First-principles data

vdW-DF-cx predicts that a neutral copper-on-iridium antisite defect in Cu3 Ir1 Mg4 [P4/mmm] (32-atom cell) has a density of states within about 0.4 eV of the Fermi energy of 0.350 states/eV per atom.

PET-OMAD-S (machine-learned potential) predicts that a neutral selenium-on-tellurium antisite defect (site 4 of 5) in In1 Sb3 Se1 Te5 [R3m] (40-atom cell, from the pure elements) (remark: doubtful: it includes the strain energy of another functional's geometry) has a defect formation enthalpy ΔH_f of -0.11 eV.

DFT (PBEsol) gives the (101) Ca1 La4 N4 surface [I4/m] (8.9 Å film) a density of states within about 0.2 eV of the Fermi energy of 0.610 states/eV per atom.

HSE06 hybrid DFT gives a neutral Al interstitial in LaIrAl6 [P4/mmm] (32-atom cell) a density of states within about 0.4 eV of the Fermi energy of 0.268 states/eV per atom.

HSE06 hybrid DFT predicts that tellurium incorporated on the phosphorus sublattice in Al2 Bi1 P1 [I-42d] (1 in 8) has an energy of substitution of 1.38 eV.

HISS predicts that Br2 Li1 Rb1 [Immm] has a calculated minimum direct band gap of 5.902 eV.

r2SCAN meta-GGA gives a film with its surfaces parallel to the (110) planes of In1 Pt2 Sc1 (about 7 Å thick, with Sn for the outermost In) (remark: doubtful) a density of states within about 0.2 eV of the Fermi energy of 0.404 states/eV per atom.

HISS gives the (101) Li1 S2 Y1 surface [I41/amd] (9.7 Å film) an ionization potential of 6.88 eV.

r2SCAN meta-GGA gives a neutral copper-on-germanium antisite defect (site 1 of 3) in Al1 Ca2 Cu3 Ge4 [P-4m2] (30-atom cell) (remark: doubtful: the result may have an error that comes from the set-up or the analysis) a mean radial shift ⟨Δr⟩ of the defect's first neighbours (negative if inward) of 0.035 Å.

PET-OMat-S (machine-learned potential) gives zinc incorporated on the germanium sublattice in Ag1 Ba1 Ge1 Mg2 [I4mm] (1 in 5) an energy of substitution of 1.00 eV.

r2SCAN meta-GGA gives a film with its surfaces parallel to the (100) planes of Sb1 V1 Zr1 (about 8 Å thick (on the ordered crystal's own axes), with Bi for the outermost Sb) (remark: doubtful: the cells may be in different spin or electronic states, so their differences needn't come from the stated change) a total magnetic moment per atom of 0.38 Bohr magnetons per atom.

r2SCAN meta-GGA gives the (110) Au4 La1 Y1 surface [P4/mmm] (10.6 Å film) a mean nearest-neighbor separation of 2.989 Å, a film thickness t from the outermost nuclear positions of 8.503 Å and a shortest interatomic contact of 2.922 Å.

DFT (PBEsol) gives a neutral nickel monovacancy (site 2 of 2) in Ni3 Pd1 Ti8 [P4/mmm] (48-atom cell) a density of states within about 0.4 eV of the Fermi energy of 0.885 states/eV per atom.

DFT (PBEsol) gives the (010) Ge2 N4 Si1 surface [P21/m] (6.0 Å film) a surface formation energy of 2.28 J/m².

r2SCAN+D3(BJ) gives chlorine incorporated on the carbon sublattice in 3C-SiC [F-43m] (1 in 27) (remark: doubtful) a net spin magnetization integrated over the cell of 0.407 μ_B and a maximum site-projected spin moment of 0.005 μ_B.

AM05 predicts that Cs2 K1 Mg2 Te4 Tl1 [Cm] has an average volume per atom of 41.6 Å3/atom.